First-principles data

Q: What does GFN1-xTB (tight binding) give for Pb4Se3Te (space group Pmmm)?
A: The E − E(Imm2 ordering) is 2.230 meV/atom.

Task: estimate the WC result for Cu2SnTe3 (space group Cc, monoclinic) (chemically ordered, Cc) (remark: doubtful: it includes the strain energy of another functional's geometry).
Answer: E − E(Imm2 ordering) 1.296 meV/atom

Task: estimate the PBEsol+D3(BJ) result for Li2SnTe3 (space group Cm, monoclinic) (chemically ordered, Cm) (remark: doubtful: it includes the strain energy of another functional's geometry).
Answer: E − E(Imm2 ordering) 75.59 meV/atom

Q: What does DFT (LDA) give for Na3BrI2 (space group Cm) (P1 order) (remark: doubtful: it includes the strain energy of another functional's geometry)?
A: The E − E(Imm2 ordering) is 1.748 meV/atom.

Q: What does DFT (LDA) give for Pb2CdS2Se (space group Immm, orthorhombic) (remark: doubtful: it includes the strain energy of another functional's geometry)?
A: The E − E(Imm2 ordering) is 2.131 meV/atom.

Q: What does RPA@r2SCAN give for W3MoN4 (space group Pmm2)?
A: The E − E(Imm2 ordering) is -3.844 meV/atom.

Q: What does MACE-MPA-0 (machine-learned potential) give for Ag3Pd5 (space group C2/m, monoclinic) (ordered, space group C2/m, 46% unlike pairs)?
A: The E − E(Imm2 ordering) is -6.073 meV/atom.

Task: estimate the PET-OMat-S (machine-learned potential) result for Sr4MgZn3Ge4 (space group Pmm2).
Answer: E − E(Imm2 ordering) 0.944 meV/atom

Task: estimate the HSE12s result for SbAs (space group Pmma, orthorhombic) (ordered, space group Pmma, 33% unlike pairs) (remark: doubtful: it includes the strain energy of another functional's geometry).
Answer: E − E(Imm2 ordering) 76.51 meV/atom

Q: What does DFT-HSE06 give for CsRbCd2SbAs (space group Amm2, orthorhombic)?
A: The E − E(Imm2 ordering) is -3.017 meV/atom.

Q: What does HISS give for InPd4BiSb2 (space group P1) (remark: doubtful: it includes the strain energy of another functional's geometry)?
A: The E − E(Imm2 ordering) is -10.54 meV/atom.

Q: What does SCAN+rVV10 give for CsRbNa2SeS (space group Amm2, orthorhombic) (remark: doubtful: it includes the strain energy of another functional's geometry)?
A: The E − E(Imm2 ordering) is -1.170 meV/atom.